Calculated properties

HSE06+D3(BJ) gives orthorhombic LaIBr2 (Cmc2_1) (+2% [100] uniaxial strain) a lowest zone-centre optic mode frequency (negative when imaginary) of 51.58 cm^-1.
rVV10 gives GaSbSe4 (P-42c) a lowest zone-centre optic mode frequency (negative when imaginary) of 31.98 cm^-1.
r2SCAN predicts that tetragonal Hf6MoWCo4 (I4/mmm) (cell parameters taken from Al6MoWCo4) has a lowest zone-centre optic mode frequency (negative when imaginary) of 81.02 cm^-1.
PBEsol predicts that InGaZnO4 (R3m) (at 5 GPa) has a lowest zone-centre optic mode frequency (negative when imaginary) of 85.35 cm^-1, a directionally averaged lattice thermal conductivity κ_L at 300 K of 23.39 W m⁻¹ K⁻¹, a basal-plane (⊥ c) lattice thermal conductivity at T = 300 K of 26.71 W m⁻¹ K⁻¹, a c-axis lattice thermal conductivity at 300 K of 16.75 W m⁻¹ K⁻¹ and a directionally averaged lattice thermal conductivity at 300 K without isotope scattering of 23.96 W m⁻¹ K⁻¹.